Computed values

[the Bethe-Salpeter equation for an X-ray absorption spectrum (on r2SCAN's bands)] cristobalite-type BPO4: BSE-calculated cross-section σ at the first peak of the boron K-edge NEXAFS spectrum = 21.6 Mb
[DFT (r2SCAN)] tetragonal Ag2HgSnTe4 (space group I-4, no. 82): heat of formation = -0.2 eV atom⁻¹
[r2SCAN, from the elastic constants] cubic Mg2GeO4 (space group Fd-3m, no. 227): polycrystalline longitudinal sound velocity = 8.58 km/s, polycrystalline transverse sound velocity = 4.99 km/s, θD from the elastic constants Cij = 762 K [experiment: longitudinal speed of sound 8.54 km/s (spinel, polycrystal), transverse speed of sound 4.9 km/s (spinel, polycrystal)]
[r2SCAN+D4] orthorhombic AuGeTe (space group Pmn21, no. 31): heat of formation = 0.0 eV atom⁻¹